Calculated properties

When SmKSiSe4 (space group P2_1) is calculated with r2SCAN+rVV10 shifted to the HSE06 gap, the long-wavelength refractive index is 2.33, the ion-clamped dielectric constant is 5.42, the optical constant n at 589 nm is 2.45, the Δn(λ → ∞) is 0.104, the birefringence Δn at 589 nm is 0.135 and the Abbe number (ν_d) is 14.

We ran r2SCAN shifted to the HSE06 gap on Cu2CdGeTeS3 (space group Cm) and found that its long-wavelength refractive index is 2.89, its ion-clamped dielectric constant is 8.35, its optical constant n at 589 nm is 3.26, its Δn(λ → ∞) is 0.171, its birefringence Δn at 589 nm is 0.316 and its threshold energy for direct absorption of 1 per micrometer is 1.30 eV.

We ran r2SCAN shifted to the HSE06 gap on TaCaBaN3 (space group Cmcm) and found that its long-wavelength refractive index is 2.49, its ion-clamped dielectric constant is 6.22, its optical constant n at 589 nm is 2.66, its Δn(λ → ∞) is 0.116, its birefringence Δn at 589 nm is 0.144 and its Abbe number (ν_d) is 11.

When NiCu2SiO5 (space group C2/m) is calculated with r2SCAN+U shifted to the HSE06 gap, the long-wavelength refractive index is 1.90, the ion-clamped dielectric constant is 3.62, the optical constant n at 589 nm is 1.96, the Δn(λ → ∞) is 0.061, the birefringence Δn at 589 nm is 0.065 and the Abbe number (ν_d) is 19.

We ran r2SCAN+U shifted to the HSE06 gap on SrCoC2O6 (space group P-1) and found that its long-wavelength refractive index is 1.69, its ion-clamped dielectric constant is 2.85, its optical constant n at 589 nm is 1.71, its Δn(λ → ∞) is 0.183, its birefringence Δn at 589 nm is 0.194 and its Abbe number (ν_d) is 55.

When HgTlCl3 (space group Pnma) is calculated with r2SCAN+rVV10 shifted to the HSE06 gap, the long-wavelength refractive index is 2.08, the ion-clamped dielectric constant is 4.33, the optical constant n at 589 nm is 2.16, the Δn(λ → ∞) is 0.126, the birefringence Δn at 589 nm is 0.147 and the Abbe number (ν_d) is 19.

When RbVSe2 (space group Fddd) is calculated with r2SCAN+rVV10 shifted to the HSE06 gap, the long-wavelength refractive index is 2.36, the ion-clamped dielectric constant is 5.58, the optical constant n at 589 nm is 2.23, the Δn(λ → ∞) is 0.684, the birefringence Δn at 589 nm is 0.090 and the threshold energy for direct absorption of 1 per micrometer is 1.87 eV.

When TcUK2O6 (space group Fm-3m) is calculated with r2SCAN shifted to the HSE06 gap, the long-wavelength refractive index is 2.40, the ion-clamped dielectric constant is 5.75, the optical constant n at 589 nm is 2.63, the threshold energy for direct absorption of 1 per micrometer is 2.54 eV, the calculated E_onset − E_g is 0.70 eV and the threshold energy for direct absorption of 10 per micrometer is 2.93 eV.